Calculated properties

YMn6Co6 (space group Immm)
functional: r2SCAN
states at the Fermi level per eV per atom of its element (Y 4d): 0.64
states at the Fermi level per eV per atom of its element (Mn 3d): 0.44
states at the Fermi level per eV per atom of its element (Co 3d): 0.63

nickel arsenide (space group P-6m2, #187)
functional: r2SCAN
states at the Fermi level per eV per atom of its element (Ni 3d): 0.60
states at the Fermi level per eV per atom of its element (As 4s): 0.10
states at the Fermi level per eV per atom of its element (As 4p): 0.37

La2AgSi3 (space group Imm2, #44)
functional: r2SCAN
states at the Fermi level per eV per atom of its element (La 5d): 0.79
states at the Fermi level per eV per atom of its element (La 4f): 0.080
states at the Fermi level per eV per atom of its element (Ag 4d): 0.049
states at the Fermi level per eV per atom of its element (Si 3p): 0.21

Ir5Ga2Si (space group Pbam, #55)
functional: r2SCAN
states at the Fermi level per eV per atom of its element (Ir 5d): 0.40
states at the Fermi level per eV per atom of its element (Ga 4s): 0.013
states at the Fermi level per eV per atom of its element (Ga 4p): 0.049
states at the Fermi level per eV per atom of its element (Si 3p): 0.067

Cu7Ag (space group Cmmm, #65)
functional: r2SCAN
states at the Fermi level per eV per atom of its element (Cu 3d): 0.094
states at the Fermi level per eV per atom of its element (Ag 4d): 0.054

U4Tc7Ge6 (space group Im-3m, #229)
functional: r2SCAN
states at the Fermi level per eV per atom of its element (U 6d): 0.22
states at the Fermi level per eV per atom of its element (U 5f): 1.29
states at the Fermi level per eV per atom of its element (Tc 4d): 0.20
states at the Fermi level per eV per atom of its element (Ge 4s): 0.004
states at the Fermi level per eV per atom of its element (Ge 4p): 0.11

ZrIrPt2 (space group P4/mmm, #123)
functional: r2SCAN
states at the Fermi level per eV per atom of its element (Zr 4d): 0.13
states at the Fermi level per eV per atom of its element (Ir 5d): 0.95
states at the Fermi level per eV per atom of its element (Pt 5d): 0.72

LaRhIn (space group C2/m)
functional: r2SCAN
states at the Fermi level per eV per atom of its element (La 5d): 0.42
states at the Fermi level per eV per atom of its element (La 4f): 0.071
states at the Fermi level per eV per atom of its element (Rh 4d): 0.41
states at the Fermi level per eV per atom of its element (In 5s): 0.035
states at the Fermi level per eV per atom of its element (In 5p): 0.52